Compound  System  Functional  Remark  Result
monoclinic ZrO₂  F_{O}–Fᵢ center, charge +1, spin 1/2, on the O site with 3 Zr at a mean 2.09 Å, about C1 symmetry, nucleus: Zr with 7 O at 2.05 to 2.27 Å, 3.53 Å from the atom with the most spin  DD-PBE0 on HSE06 geometries  -  quadrupolar coupling constant of ⁹¹Zr -19.6 MHz; site spin magnetisation (Voronoi-cell integration) -0.001 electrons
amorphous oxide of In and Ga in the atomic ratio 1:1  Ga atom (with a share of the trapped electrons; neighbours O at 1.88, 1.96, 2.00 and 2.22 Å; nearest metal In at 2.86 Å; 1.57 Å from the defect) at an O vacancy with one H 2.1 Å away (charge -1; as H on metal; the missing O was bonded to 2 In and 1 Ga; the metals nearest to the vacant site are Ga at 1.6 Å, In at 2.0 Å, In at 2.2 Å, In at 3.7 Å and Ga at 3.7 Å)  r2SCAN  such values missed their lab check; a learned potential made the glass; it may ionize in a larger cell; metals trap two of the electrons, and in HSE06 such forms are almost never as stable as charge +1  NQCC C_Q for Ga-71 -19.5 MHz; quadrupole asymmetry parameter η 0.72